Computed values

BEEF-vdW on rev-vdW-DF2 geometries run on H-terminated Ge(111) (one H per surface Ge atom), ordered monolayer of the alkyne C12H5F17 (Ge-H* + R-C≡CH → Ge-CH=CHR*, R = 1H,1H,2H,2H-perfluorodecyl), 2.41 molecules per square nanometre, with 1 in the computational cell (remark: this kind of calculation missed its lab check; such changes were mostly too negative) finished: work function shift relative to the uncoated surface, from the vacuum potential step in the absence of band bending = 0.65 eV
rev-vdW-DF2 run on H-terminated Si(110) (one H per surface Si atom), ordered monolayer of the alkyne C8H6 (Si-H* + R-C≡CH → Si-CH=CHR*, R = phenyl), 3.19 molecules per square nanometre, with 2 in the computational cell (remark: this kind of calculation missed its lab check; such changes were mostly too negative) finished: work function shift relative to the uncoated surface, from the vacuum potential step in the absence of band bending = -0.66 eV
optB88-vdW on rev-vdW-DF2 geometries run on bare Cu(100), ordered monolayer of the alkyne C12H5F17 (R-C≡CH → RCC* + ½ H2, R = 1H,1H,2H,2H-perfluorodecyl), 2.25 molecules per nm², 1 per cell (remark: this kind of calculation missed its lab check; such changes were mostly too negative; noisy by about 0.05 eV) finished: coating-induced work function change = -0.28 eV
r²SCAN+rVV10 on rev-vdW-DF2 geometries run on bare Al(111), ordered monolayer of the thiol C6H5F9S (R-SH → RS* + ½ H2, R = 1H,1H,2H,2H-perfluorohexyl), 2.42 molecules per nm², 1 per cell (remark: this kind of calculation missed its lab check; such changes were mostly too negative; a thicker slab binds a little more weakly) finished: coating-induced work function change = -0.63 eV
rev-vdW-DF2 run on bare hexagonal La2O3(0001), ordered monolayer of the sulfonic acid C4H10O3S (R-SO3H → RSO3* + H*, R = butyl, H* on a surface anion), 4.99 molecules per nm², 2 per cell (remark: this kind of calculation missed its lab check; such changes were mostly too negative; includes a rearrangement of the surface) finished: work function shift relative to the uncoated surface, from the vacuum potential step in the absence of band bending = -0.78 eV
BEEF-vdW on rev-vdW-DF2 geometries run on bare rutile TiO2(110), ordered monolayer of the carboxylic acid C12H25NO2 (R-COOH → RCOO* + H*, R = 11-aminoundecyl, H* on a surface anion), 2.61 molecules per nm², 1 per cell (remark: this kind of calculation missed its lab check; sensitive to the slab's thickness; such changes were mostly too negative) finished: work function shift relative to the uncoated surface, from the vacuum potential step in the absence of band bending = -1.88 eV
r²SCAN+rVV10 on rev-vdW-DF2 geometries run on bare (110)-oriented tantalum surface, ordered monolayer of the alkyne C12H5F17 (R-C≡CH → RCC* + ½ H2, R = 1H,1H,2H,2H-perfluorodecyl), 3.26 molecules per square nanometre, with 1 in the computational cell (remark: this kind of calculation missed its lab check; such changes were mostly too negative) finished: coating-induced work function change = 0.43 eV
r²SCAN+rVV10 on rev-vdW-DF2 geometries run on hydroxylated monoclinic ZrO2(-111) with 4.5 bridging OH per nm², ordered monolayer of the silanetriol C18H40O3Si (O-H* + R-Si(OH)3 → O-Si(OH)2R* + H2O, R = octadecyl), 4.51 molecules per square nanometre, with 2 in the computational cell (remark: this kind of calculation missed its lab check; such changes were mostly too negative; the silanes aren't cross-linked; includes a rearrangement of the surface) finished: work function shift relative to the uncoated surface, from the vacuum potential step in the absence of band bending = 0.84 eV
BEEF-vdW on rev-vdW-DF2 geometries run on bare (111)-oriented silver surface, ordered monolayer of the sulfonic acid C4H10O3S (R-SO3H → RSO3* + ½ H2, R = butyl), 3.97 molecules per square nanometre, with 2 in the computational cell (remark: this kind of calculation missed its lab check; such changes were mostly too negative) finished: coating-induced work function change = 0.21 eV
optB88-vdW on rev-vdW-DF2 geometries run on bare GaN(10-10) surface, ordered monolayer of the thiol C11H24OS (R-SH → RS* + H*, R = 11-hydroxyundecyl, H* on a surface anion), 2.43 molecules per square nanometre, with 2 in the computational cell (remark: this kind of calculation missed its lab check; such changes were mostly too negative) finished: work function shift relative to the uncoated surface, from the vacuum potential step in the absence of band bending = -0.15 eV
BEEF-vdW on rev-vdW-DF2 geometries run on bare tetragonal SrTiO3(001), TiO2-ended, ordered monolayer of the phosphonic acid C4H11O3P (R-PO(OH)2 → RPO3H* + H*, R = butyl, H* on a surface anion), 2.2 molecules per nm², 2 per cell (remark: this kind of calculation missed its lab check; such changes were mostly too negative) finished: work function shift relative to the uncoated surface, from the vacuum potential step in the absence of band bending = -0.62 eV
BEEF-vdW on rev-vdW-DF2 geometries run on bare ZrN(100) surface, ordered monolayer of the carboxylic acid C9H18O2 (R-COOH → RCOO* + ½ H2, R = octyl), 4.77 molecules per square nanometre, with 1 in the computational cell (remark: this kind of calculation missed its lab check; such changes were mostly too negative) finished: coating-induced work function change = 0.26 eV